First-principles data

At the r2SCAN+rVV10 level, monolayer 1T-ZrS₂ (free-standing) containing CH_S (remark: one charge is never the lowest in HSE06 (negative U); such values missed their lab check) shows a transition level above valence band (+1/0) of 0.86 eV, a transition level below conduction band (+1/0) of 0.68 eV, a transition level relative to the vacuum level (+1/0) of -5.94 eV, a transition level above valence band (0/-1) of 0.28 eV, a transition level below conduction band (0/-1) of 1.26 eV and a transition level relative to the vacuum level (0/-1) of -6.52 eV.